Relaxed structures from a DFT study of these cases:
- an O vacancy with added H and OH near the interface of SiO2 on the polar faces of 4H-SiC
- an O vacancy near the interface of SiO2 on the polar faces of 4H-SiC

They can include metastable forms and reference structures, such as a clean host or a free molecule. Learned potentials proposed many of the starting structures, and made any amorphous part.

A periodic cell (C91H10O63Si120, charge +2), relaxed in r2SCAN:
284
Lattice="11.0972 0 0 -0.4268 11.089 0 -0.8096 0.6209 25.9901" pbc="T T T"
C 4.053 4.642 0.52
C 3.162 7.633 0.641
C 7.95 1.049 0.749
C 4.924 1.641 0.658
C 0.962 5.31 0.74
C 6.15 6.87 0.714
C 8.269 9.033 0.72
C 10.84 0.12 0.776
C 1.876 2.391 0.772
C 10.002 3.059 0.796
C 7.024 3.898 0.793
C 9.174 6.074 0.831
C 0.174 8.296 0.818
C 5.294 9.822 0.798
C 2.308 10.568 0.77
Si 3.617 2.906 1.242
Si 2.745 5.861 1.178
Si 5.73 5.138 1.305
Si 4.869 8.091 1.343
Si 7.024 10.329 1.279
Si 1.449 0.67 1.386
Si 6.586 2.183 1.358
Si 0.595 3.587 1.391
Si 8.728 4.325 1.403
Si -0.235 6.593 1.446
Si 7.845 7.327 1.365
Si 1.887 8.825 1.35
Si 9.974 9.507 1.388
Si 4.024 11.05 1.369
Si 9.623 1.373 1.503
C 2.741 5.851 3.143
C 3.61 2.908 3.178
C 5.72 5.119 3.213
C 4.87 8.078 3.234
C 1.896 8.812 3.245
C 7.024 10.32 3.209
C 1.458 0.678 3.272
C 9.591 1.399 3.344
C 6.585 2.161 3.252
C 0.607 3.618 3.277
C 8.725 4.364 3.282
C -0.232 6.579 3.306
C 7.866 7.325 3.253
C 9.99 9.53 3.276
C 4.026 11.044 3.254
Si 2.328 4.133 3.83
Si 4.44 6.346 3.834
Si 6.584 8.578 3.846
Si 6.162 0.44 3.868
Si 3.175 1.187 3.859
Si 0.199 1.905 3.927
Si 8.288 2.642 3.902
Si 5.3 3.396 3.852
Si 10.434 4.852 3.904
Si 7.429 5.602 3.869
Si 1.486 7.079 3.86
Si 9.572 7.811 3.898
Si 3.598 9.314 3.867
Si 0.611 10.035 3.883
Si 8.717 10.763 3.906
C 6.162 0.433 5.773
C 3.175 1.183 5.769
C 0.189 1.908 5.812
C 8.287 2.644 5.795
C 5.302 3.391 5.765
C 2.326 4.133 5.755
C 10.429 4.857 5.796
C 7.434 5.603 5.774
C 4.448 6.347 5.751
C 1.479 7.079 5.768
C 9.575 7.815 5.789
C 6.585 8.571 5.757
C 3.601 9.311 5.768
C 0.614 10.04 5.783
C 8.716 10.772 5.797
Si 1.474 0.679 6.4
Si 9.57 1.414 6.404
Si 6.576 2.155 6.396
Si 3.599 2.903 6.389
Si 0.621 3.635 6.4
Si 8.717 4.37 6.395
Si 5.725 5.114 6.381
Si 2.752 5.851 6.387
Si -0.233 6.585 6.389
Si 7.861 7.332 6.382
Si 4.876 8.074 6.372
Si 1.9 8.807 6.385
Si 10.002 9.544 6.394
Si 7.006 10.29 6.395
Si 4.027 11.035 6.386
C 1.473 0.684 8.299
C 9.569 1.419 8.299
C 6.574 2.152 8.304
C 3.598 2.899 8.3
C 0.617 3.636 8.302
C 8.719 4.369 8.293
C 5.729 5.113 8.289
C 2.751 5.85 8.296
C -0.234 6.587 8.288
C 7.862 7.335 8.281
C 4.877 8.073 8.277
C 1.899 8.807 8.283
C 10.003 9.551 8.283
C 7.004 10.293 8.294
C 4.026 11.031 8.293
Si 7.863 0.926 8.919
Si 4.865 1.663 8.931
Si 1.897 2.413 8.928
Si 10.007 3.14 8.915
Si 7.009 3.877 8.902
Si 4.025 4.618 8.924
Si 1.048 5.356 8.919
Si 9.146 6.099 8.886
Si 6.151 6.844 8.896
Si 3.178 7.576 8.914
Si 0.19 8.319 8.889
Si 8.291 9.067 8.894
Si 5.299 9.794 8.914
Si 2.321 10.533 8.905
Si -0.667 11.278 8.898
C 7.867 0.928 10.837
C 10.006 3.137 10.84
C 7.013 3.869 10.813
C 4.032 4.62 10.847
C 1.049 5.354 10.836
C 9.142 6.098 10.787
C 6.151 6.847 10.799
C 3.181 7.578 10.833
C 0.188 8.32 10.779
C 8.291 9.078 10.794
C 5.298 9.792 10.833
C 2.314 10.533 10.804
C -0.664 11.281 10.788
C 4.854 1.658 10.864
C 1.894 2.423 10.851
Si 1.464 0.683 11.401
Si 9.592 1.399 11.441
Si 6.571 2.146 11.436
Si 8.719 4.375 11.381
Si 5.751 5.119 11.405
Si -0.24 6.599 11.371
Si 7.861 7.352 11.361
Si 1.888 8.812 11.413
Si 10.012 9.557 11.384
Si 7.002 10.293 11.434
Si 3.591 2.914 11.5
Si 0.606 3.639 11.474
Si 2.758 5.858 11.464
Si 4.883 8.072 11.466
Si 4.002 11 11.454
C -0.256 6.599 13.244
C 7.882 7.368 13.229
C 1.464 0.686 13.268
C 8.692 4.245 13.307
C 5.785 5.112 13.301
C 1.869 8.812 13.297
C 10.02 9.55 13.261
C 9.617 1.359 13.369
C 6.545 2.115 13.355
C 2.77 5.871 13.382
C 4.899 8.065 13.422
C 6.993 10.296 13.364
C 3.979 10.967 13.394
C 3.586 2.932 13.485
C 0.579 3.638 13.453
Si 7.502 5.67 13.787
Si 9.594 7.833 13.844
Si 6.099 0.403 13.898
Si 3.135 1.157 13.926
Si 8.28 2.512 13.918
Si 10.386 4.933 13.854
Si 1.429 7.104 13.906
Si 0.611 10.05 13.894
Si 8.741 10.733 13.929
Si 0.222 1.867 14.006
Si 5.351 3.421 13.982
Si 4.514 6.322 13.959
Si 6.628 8.556 13.975
Si 3.53 9.205 14.044
Si 2.265 4.207 14.08
C 8.846 5.03 14.88
H 8.296 2.487 15.384
H 1.226 7.156 15.351
O 9.532 7.959 15.471
O 0.677 10.217 15.54
O 3.029 0.968 15.59
O 5.569 3.635 15.608
O 4.78 6.162 15.58
O 6.977 8.56 15.599
O 8.713 10.518 15.566
O 5.716 0.522 15.666
H 4.713 0.603 15.739
O 0.49 1.668 15.661
H 8.637 4.323 15.675
O 1.976 4.481 15.686
O 3.328 8.955 15.673
Si 8.479 9.003 16.147
Si 1.56 0.529 16.246
Si 5.182 4.913 16.551
Si 2.389 5.122 17.133
O 2.442 6.738 17.096
Si 3.071 8.235 17.138
H 10.443 1.799 17.154
Si 6.213 0.731 17.314
O 7.437 1.737 17.341
O 3.87 4.531 17.406
O 6.268 5.283 17.673
O 8.744 8.95 17.708
O 4.535 8.156 17.807
O 6.104 10.334 17.811
O 1.27 11.504 17.837
O 4.858 1.391 17.874
O 10.002 1.489 17.955
O 2.084 9.101 18.077
Si 8.616 2.145 18.412
O 1.491 4.574 18.353
O 8.723 3.768 18.466
O 8.958 6.468 18.677
Si 5.584 9.023 18.66
Si 8.405 7.969 18.952
Si 1.484 10.318 18.972
O 6.786 8.034 19.059
Si 4.527 2.221 19.259
O 2.973 2.607 19.319
Si 5.891 5.035 19.28
O 5.493 3.475 19.418
Si 8.719 5.063 19.464
Si 1.858 3.708 19.698
O 0.058 10.034 19.651
O 8.135 1.453 19.787
H 4.836 5.924 19.753
O 4.882 9.606 19.966
O 7.25 5.211 20.131
O 0.513 2.978 20.219
O 2.518 10.65 20.19
O 9.064 8.577 20.274
O 4.937 1.185 20.411
O 9.813 4.849 20.617
Si 4.058 10.756 20.731
Si 10.091 9.695 20.831
O 2.415 4.661 20.904
Si 8.648 1.16 21.302
Si -0.528 3.594 21.32
O 9.234 10.984 21.299
O 9.495 2.476 21.735
O 1.036 6.706 21.772
O -0.227 9.039 22.082
O 7.329 0.914 22.218
Si 1.633 5.259 22.208
O 4.534 10.607 22.264
O 0.391 4.222 22.513
Si 0.185 7.649 22.78
Si 5.613 11.511 23.103
O 9.951 6.812 23.218
O 2.518 5.515 23.533
O 5.19 1.564 23.825
O 8.823 4.472 24.11
O 1.135 7.929 24.064
O 4.112 3.709 24.236
O 9.745 2.038 24.327
O 5.073 6 24.324
O 3.929 8.193 24.283
O 6.669 8.259 24.29
O 2.379 10.129 24.346
O 8.704 10.379 24.346
O -0.011 11.25 24.343
O 2.604 1.6 24.381
O 6.161 10.672 24.352
Si 9.576 5.89 24.488
Si 3.676 5.183 24.625
Si 4.063 2.213 24.761
Si 5.314 7.523 24.834
Si 2.435 8.574 24.78
Si 7.315 9.673 24.858
Si 1.488 11.331 24.915
Si 9.622 11.635 24.9
Si 8.783 3.133 25.057
O 7.425 2.156 25.34
O -0.105 5.678 25.299
O 8.534 6.774 25.372
H 0.985 3.024 25.666
H 6.247 4.508 25.689
H -0.658 8.87 25.712
H 4.451 10.451 25.696

A periodic cell (C91H10O63Si120, charge +2), relaxed in HSE06:
284
Lattice="11.0972 0 0 -0.4268 11.089 0 -0.8096 0.6209 25.9901" pbc="T T T"
C 4.062 4.648 0.518
C 3.169 7.64 0.641
C 7.964 1.063 0.748
C 4.938 1.648 0.659
C 0.97 5.316 0.737
C 6.157 6.878 0.717
C 8.276 9.045 0.722
C 10.851 0.13 0.784
C 1.888 2.398 0.777
C 10.014 3.068 0.806
C 7.034 3.907 0.797
C 9.185 6.083 0.822
C 0.183 8.305 0.822
C 5.307 9.831 0.798
C 2.319 10.577 0.775
Si 3.63 2.913 1.242
Si 2.753 5.867 1.179
Si 5.738 5.145 1.304
Si 4.877 8.1 1.342
Si 7.035 10.342 1.282
Si 1.46 0.678 1.391
Si 6.598 2.192 1.363
Si 0.607 3.595 1.397
Si 8.738 4.335 1.405
Si -0.225 6.6 1.449
Si 7.855 7.335 1.362
Si 1.896 8.834 1.353
Si 9.982 9.515 1.39
Si 4.036 11.059 1.37
Si 9.634 1.382 1.511
C 2.752 5.857 3.139
C 3.622 2.915 3.175
C 5.73 5.127 3.21
C 7.877 7.333 3.248
C 4.88 8.086 3.23
C 1.907 8.819 3.244
C 7.035 10.329 3.207
C 1.469 0.685 3.273
C 9.602 1.406 3.348
C 6.595 2.169 3.253
C 0.618 3.626 3.278
C 8.736 4.373 3.282
C -0.221 6.586 3.305
C 10 9.537 3.275
C 4.037 11.052 3.252
Si 5.311 3.404 3.848
Si 2.34 4.14 3.825
Si 4.45 6.354 3.828
Si 6.595 8.586 3.839
Si 6.173 0.448 3.865
Si 3.187 1.195 3.855
Si 0.21 1.913 3.925
Si 8.299 2.65 3.899
Si 10.445 4.859 3.901
Si 7.438 5.61 3.863
Si 1.497 7.086 3.855
Si 9.582 7.818 3.892
Si 3.609 9.322 3.862
Si 0.621 10.042 3.878
Si 8.727 10.77 3.904
C 2.337 4.139 5.746
C 4.458 6.354 5.741
C 6.596 8.578 5.747
C 6.173 0.44 5.765
C 3.187 1.19 5.761
C 0.201 1.914 5.806
C 8.297 2.651 5.788
C 5.313 3.398 5.756
C 10.44 4.864 5.788
C 7.444 5.61 5.765
C 1.491 7.086 5.759
C 9.586 7.822 5.781
C 3.612 9.319 5.759
C 0.625 10.046 5.775
C 8.726 10.779 5.79
Si 1.486 0.685 6.389
Si 9.581 1.421 6.392
Si 6.587 2.162 6.385
Si 3.611 2.909 6.378
Si 0.633 3.642 6.389
Si 8.727 4.377 6.383
Si 5.735 5.121 6.369
Si 2.764 5.857 6.376
Si -0.221 6.591 6.377
Si 7.872 7.339 6.369
Si 4.888 8.081 6.359
Si 1.911 8.813 6.373
Si 10.014 9.55 6.382
Si 7.016 10.296 6.384
Si 4.039 11.042 6.375
C 1.485 0.69 8.284
C 9.581 1.425 8.284
C 6.585 2.158 8.289
C 3.61 2.905 8.284
C 0.629 3.642 8.287
C 8.731 4.374 8.278
C 5.74 5.119 8.273
C 2.763 5.856 8.28
C -0.222 6.593 8.272
C 7.873 7.342 8.265
C 4.888 8.08 8.261
C 1.912 8.813 8.267
C 10.015 9.557 8.267
C 7.015 10.299 8.279
C 4.037 11.037 8.278
Si 7.875 0.932 8.902
Si 4.875 1.668 8.915
Si 1.908 2.419 8.91
Si 10.018 3.146 8.898
Si 7.02 3.883 8.884
Si 4.037 4.624 8.905
Si 1.06 5.361 8.9
Si 9.157 6.104 8.866
Si 6.162 6.85 8.876
Si 3.19 7.582 8.896
Si 0.202 8.325 8.869
Si 8.302 9.074 8.874
Si 5.31 9.799 8.896
Si 2.333 10.538 8.887
Si -0.655 11.284 8.878
C 7.878 0.934 10.815
C 4.865 1.662 10.843
C 1.907 2.428 10.828
C 10.018 3.142 10.818
C 7.025 3.874 10.79
C 4.043 4.624 10.823
C 1.062 5.357 10.813
C 9.154 6.103 10.763
C 6.162 6.852 10.775
C 3.193 7.583 10.809
C 0.201 8.325 10.754
C 8.303 9.085 10.769
C 5.309 9.798 10.812
C 2.326 10.538 10.782
C -0.652 11.287 10.765
Si -0.227 6.604 11.34
Si 7.874 7.358 11.329
Si 1.476 0.688 11.373
Si 9.604 1.403 11.417
Si 6.581 2.151 11.41
Si 0.618 3.643 11.449
Si 8.731 4.38 11.357
Si 5.762 5.124 11.376
Si 2.77 5.862 11.437
Si 4.895 8.077 11.441
Si 1.9 8.816 11.386
Si 10.025 9.562 11.355
Si 7.014 10.299 11.408
Si 4.014 11.005 11.431
Si 3.602 2.919 11.476
C 1.476 0.691 13.238
C -0.241 6.603 13.208
C 7.895 7.373 13.193
C 10.033 9.552 13.229
C 9.629 1.36 13.342
C 6.555 2.119 13.324
C 8.705 4.245 13.277
C 5.799 5.118 13.268
C 1.882 8.815 13.267
C 7.005 10.301 13.334
C 0.591 3.641 13.422
C 2.784 5.875 13.351
C 4.911 8.069 13.393
C 3.99 10.97 13.37
C 3.597 2.938 13.457
Si 7.513 5.676 13.743
Si 10.402 4.938 13.811
Si 9.607 7.834 13.807
Si 6.111 0.409 13.868
Si 3.145 1.161 13.898
Si 8.29 2.514 13.882
Si 5.363 3.427 13.948
Si 4.528 6.326 13.926
Si 1.443 7.107 13.871
Si 6.642 8.56 13.939
Si 0.623 10.055 13.86
Si 8.754 10.732 13.897
Si 0.234 1.869 13.976
Si 2.276 4.213 14.049
Si 3.54 9.208 14.017
C 8.856 5.019 14.814
H 8.3 2.498 15.35
H 1.239 7.153 15.316
O 9.545 7.951 15.431
O 4.797 6.164 15.543
O 0.687 10.222 15.502
O 8.728 10.506 15.529
O 5.732 0.535 15.638
O 3.035 0.971 15.557
O 0.501 1.668 15.627
O 5.58 3.646 15.57
H 8.651 4.325 15.619
O 6.994 8.557 15.558
O 3.337 8.954 15.642
H 4.735 0.613 15.707
O 1.982 4.492 15.651
Si 8.493 8.992 16.106
Si 1.569 0.53 16.21
Si 5.191 4.917 16.515
H 10.452 1.815 17.121
Si 2.399 5.132 17.096
O 2.454 6.745 17.055
Si 3.075 8.242 17.108
Si 6.225 0.745 17.288
O 7.461 1.731 17.321
O 3.877 4.539 17.363
O 6.267 5.28 17.646
O 8.752 8.932 17.665
O 4.879 1.42 17.843
O 4.531 8.179 17.792
O 6.094 10.347 17.787
O 1.277 11.492 17.8
O 10.022 1.521 17.93
O 2.077 9.094 18.045
O 1.509 4.594 18.324
Si 8.631 2.153 18.394
O 8.717 3.774 18.452
Si 5.588 9.037 18.641
O 8.96 6.468 18.669
Si 8.41 7.972 18.922
Si 1.491 10.315 18.941
O 6.793 8.05 19.027
Si 4.528 2.235 19.23
O 2.974 2.62 19.286
Si 5.886 5.045 19.251
O 5.482 3.492 19.407
Si 8.711 5.064 19.453
O 0.075 10.04 19.64
Si 1.868 3.727 19.668
H 4.833 5.942 19.716
O 8.166 1.459 19.77
O 4.906 9.617 19.956
O 7.24 5.221 20.106
O 2.535 10.643 20.149
O 0.521 3.004 20.182
O 9.073 8.588 20.233
O 4.933 1.193 20.374
O 9.794 4.837 20.611
Si 4.067 10.765 20.705
Si -0.996 9.691 20.809
O 2.427 4.672 20.877
Si 8.667 1.158 21.285
Si -0.516 3.594 21.297
O 9.24 10.973 21.282
O 9.532 2.458 21.723
O 1.052 6.702 21.77
O -0.227 9.02 22.058
O 7.341 0.924 22.194
Si 1.651 5.255 22.19
O 4.542 10.635 22.238
O 0.41 4.218 22.483
Si 0.199 7.645 22.773
Si 5.627 11.524 23.082
O 9.974 6.807 23.227
O 2.534 5.496 23.518
O 5.208 1.57 23.82
O 1.153 7.937 24.05
O 8.835 4.478 24.129
O 4.138 3.715 24.245
O 9.745 2.045 24.337
O 5.075 6.014 24.327
O 3.937 8.206 24.29
O 6.676 8.268 24.305
O 6.177 10.678 24.324
O 2.625 1.605 24.388
O 2.381 10.137 24.353
O 8.717 10.388 24.362
O -0.001 11.272 24.354
Si 9.59 5.894 24.498
Si 3.687 5.186 24.621
Si 4.083 2.217 24.761
Si 5.318 7.534 24.839
Si 2.442 8.584 24.781
Si 7.322 9.687 24.859
Si 1.499 11.343 24.922
Si 9.632 11.646 24.91
Si 8.792 3.139 25.071
O -0.098 5.688 25.316
O 7.438 2.166 25.363
O 8.552 6.778 25.381
H 0.996 3.028 25.673
H 6.255 4.516 25.692
H -0.649 8.88 25.718
H 4.467 10.461 25.696

A periodic cell (C91H10O63Si120, charge +1, net moment 1 μB), relaxed in HSE06:
284
Lattice="11.0972 0 0 -0.4268 11.089 0 -0.8096 0.6209 25.9901" pbc="T T T"
C 4.06 4.638 0.513
C 3.168 7.629 0.637
C 7.963 1.052 0.741
C 4.937 1.637 0.653
C 0.969 5.305 0.731
C 6.155 6.867 0.712
C 8.274 9.035 0.714
C 10.851 0.119 0.777
C 1.887 2.386 0.771
C 10.014 3.057 0.8
C 7.032 3.896 0.79
C 9.184 6.072 0.816
C 0.182 8.294 0.816
C 5.306 9.82 0.791
C 2.318 10.566 0.77
Si 3.629 2.901 1.24
Si 2.751 5.856 1.178
Si 5.736 5.134 1.302
Si 4.876 8.089 1.34
Si 7.034 10.331 1.279
Si 1.459 0.667 1.389
Si 6.597 2.181 1.36
Si 0.607 3.584 1.393
Si 8.737 4.324 1.401
Si -0.226 6.589 1.445
Si 7.853 7.325 1.358
Si 1.895 8.823 1.352
Si 9.982 9.504 1.387
Si 4.035 11.047 1.368
Si 9.633 1.37 1.506
C 2.75 5.846 3.132
C 6.594 2.156 3.245
C 3.621 2.903 3.168
C 5.728 5.115 3.203
C 7.876 7.322 3.241
C 4.878 8.075 3.224
C 1.905 8.808 3.239
C 7.034 10.317 3.199
C 4.036 11.04 3.246
C 1.468 0.673 3.268
C 9.601 1.393 3.34
C 0.618 3.614 3.271
C 8.735 4.361 3.273
C -0.222 6.574 3.298
C 9.999 9.525 3.267
Si 5.309 3.391 3.846
Si 2.34 4.129 3.823
Si 4.448 6.343 3.826
Si 6.593 8.574 3.837
Si 6.171 0.434 3.863
Si 3.186 1.183 3.856
Si 0.21 1.9 3.923
Si 8.298 2.638 3.894
Si 10.444 4.847 3.897
Si 7.437 5.598 3.859
Si 1.496 7.074 3.854
Si 9.581 7.806 3.891
Si 3.607 9.31 3.864
Si 0.619 10.03 3.88
Si 8.726 10.756 3.901
C 5.312 3.385 5.748
C 2.34 4.128 5.738
C 4.455 6.344 5.733
C 6.593 8.566 5.74
C 6.171 0.423 5.757
C 3.186 1.178 5.758
C 0.2 1.902 5.798
C 8.296 2.637 5.777
C 10.44 4.852 5.778
C 7.442 5.598 5.754
C 1.491 7.074 5.753
C 9.585 7.809 5.774
C 3.609 9.306 5.757
C 0.623 10.034 5.773
C 8.725 10.762 5.782
Si 1.484 0.674 6.393
Si 9.579 1.404 6.386
Si 6.585 2.145 6.379
Si 3.611 2.898 6.382
Si 0.636 3.631 6.383
Si 8.726 4.364 6.378
Si 5.732 5.112 6.364
Si 2.763 5.846 6.38
Si -0.22 6.579 6.375
Si 7.868 7.327 6.367
Si 4.886 8.069 6.364
Si 1.909 8.8 6.379
Si 10.011 9.535 6.387
Si 7.015 10.281 6.386
Si 4.037 11.029 6.379
C 1.483 0.679 8.283
C 9.578 1.404 8.265
C 6.581 2.138 8.27
C 3.61 2.894 8.284
C 0.636 3.632 8.268
C 8.729 4.359 8.26
C 5.733 5.112 8.255
C 2.761 5.844 8.28
C -0.22 6.581 8.26
C 7.869 7.33 8.252
C 4.887 8.066 8.261
C 1.908 8.8 8.269
C 10.012 9.54 8.269
C 7.014 10.284 8.278
C 4.035 11.023 8.277
Si 7.874 0.92 8.901
Si 4.876 1.656 8.919
Si 1.906 2.411 8.917
Si 10.029 3.123 8.871
Si 7.005 3.867 8.86
Si 4.039 4.614 8.915
Si 1.056 5.349 8.907
Si 9.158 6.098 8.854
Si 6.164 6.835 8.884
Si 3.189 7.569 8.904
Si 0.198 8.307 8.881
Si 8.299 9.054 8.885
Si 5.309 9.786 8.902
Si 2.33 10.526 8.894
Si -0.659 11.27 8.882
C 6.999 3.853 10.732
C 9.153 6.089 10.726
C 7.877 0.921 10.811
C 4.864 1.65 10.844
C 1.901 2.424 10.832
C 10.037 3.11 10.752
C 4.05 4.618 10.83
C 1.058 5.347 10.815
C 6.166 6.837 10.781
C 3.193 7.572 10.813
C 0.194 8.304 10.765
C 8.299 9.059 10.78
C 5.308 9.784 10.812
C 2.323 10.527 10.785
C -0.657 11.273 10.765
Si 8.726 4.335 11.255
Si 1.471 0.683 11.378
Si 9.603 1.405 11.416
Si 6.584 2.15 11.41
Si 5.781 5.107 11.404
Si 2.768 5.849 11.446
Si -0.246 6.576 11.37
Si 7.881 7.319 11.364
Si 4.899 8.06 11.449
Si 1.895 8.802 11.394
Si 10.02 9.55 11.364
Si 7.016 10.284 11.413
Si 4.013 10.995 11.434
Si 3.599 2.913 11.481
Si 0.598 3.639 11.469
C 8.714 4.278 13.044
C 1.473 0.689 13.241
C -0.262 6.574 13.24
C 7.903 7.327 13.232
C 10.026 9.564 13.233
C 9.615 1.391 13.349
C 6.574 2.134 13.333
C 5.84 5.11 13.296
C 1.878 8.804 13.273
C 7.007 10.29 13.335
C 0.554 3.657 13.441
C 2.787 5.867 13.354
C 4.917 8.058 13.398
C 3.997 10.969 13.37
C 3.589 2.934 13.452
Si 8.321 2.656 13.848
Si 9.607 7.835 13.811
Si 6.127 0.418 13.858
Si 3.145 1.161 13.891
Si 5.361 3.432 13.948
Si 10.23 4.91 13.906
Si 7.658 5.56 13.857
Si 4.55 6.304 13.925
Si 1.424 7.085 13.872
Si 6.66 8.532 13.941
Si 0.62 10.052 13.858
Si 8.746 10.759 13.894
Si 0.228 1.885 13.972
Si 2.249 4.21 14.042
Si 3.544 9.198 14.011
H 8.367 2.806 15.316
C 8.946 5.336 15.274
H 1.253 7.149 15.321
O 9.573 8.012 15.439
O 0.691 10.218 15.504
O 8.715 10.544 15.534
O 5.729 0.539 15.636
O 3.039 0.97 15.556
O 0.497 1.664 15.629
O 5.536 3.622 15.585
O 4.785 6.159 15.555
O 7.001 8.572 15.57
O 3.339 8.959 15.643
H 4.731 0.612 15.696
O 2.003 4.482 15.658
Si 8.496 9.027 16.102
Si 1.569 0.531 16.199
H 8.968 5.491 16.345
Si 5.186 4.909 16.515
H 10.434 1.811 17.073
Si 2.405 5.133 17.093
O 2.453 6.748 17.07
Si 3.075 8.243 17.099
Si 6.225 0.764 17.272
O 7.466 1.746 17.301
O 3.88 4.552 17.396
O 6.265 5.271 17.652
O 8.751 8.954 17.668
O 4.888 1.442 17.849
O 4.53 8.192 17.791
O 6.093 10.371 17.791
O 1.279 11.494 17.795
O 10.032 1.558 17.912
O 2.078 9.092 18.047
O 1.505 4.602 18.324
Si 8.633 2.167 18.373
O 8.702 3.784 18.487
Si 5.587 9.055 18.629
O 8.949 6.479 18.678
Si 8.404 7.989 18.915
Si 1.491 10.317 18.93
O 6.79 8.068 19.026
Si 4.523 2.247 19.233
O 2.965 2.62 19.291
Si 5.871 5.057 19.251
O 5.468 3.506 19.442
Si 8.691 5.079 19.471
O 0.076 10.042 19.638
O 8.176 1.45 19.748
Si 1.861 3.733 19.66
H 4.822 5.961 19.712
O 4.906 9.628 19.951
O 7.22 5.246 20.119
O 2.53 10.645 20.147
O 0.507 3.02 20.179
O 9.068 8.597 20.234
O 4.921 1.203 20.38
O 9.777 4.858 20.632
Si 4.062 10.771 20.697
Si -0.995 9.695 20.803
O 2.422 4.669 20.879
Si 8.666 1.16 21.266
Si -0.529 3.606 21.293
O 9.247 10.98 21.283
O 9.519 2.466 21.713
O 1.049 6.7 21.768
O -0.231 9.018 22.055
O 7.339 0.922 22.177
Si 1.646 5.251 22.188
O 4.536 10.635 22.233
O 0.402 4.219 22.484
Si 0.194 7.643 22.769
Si 5.628 11.521 23.069
O 9.97 6.804 23.224
O 2.529 5.491 23.517
O 5.212 1.567 23.816
O 1.147 7.933 24.047
O 8.836 4.468 24.123
O 4.13 3.705 24.238
O 9.746 2.034 24.33
O 5.072 6.004 24.321
O 3.933 8.194 24.285
O 6.671 8.26 24.299
O 2.38 10.127 24.349
O 6.181 10.672 24.309
O 0 11.262 24.348
O 2.628 1.592 24.38
O 8.718 10.377 24.356
Si 9.589 5.886 24.493
Si 3.682 5.177 24.619
Si 4.084 2.208 24.756
Si 5.315 7.523 24.836
Si 2.44 8.573 24.779
Si 7.32 9.679 24.852
Si 1.499 11.333 24.919
Si 9.632 11.635 24.906
Si 8.794 3.128 25.067
O -0.099 5.68 25.309
O 7.439 2.155 25.355
O 8.547 6.767 25.374
H 0.996 3.016 25.667
H 6.253 4.505 25.686
H -0.648 8.87 25.712
H 4.465 10.45 25.689
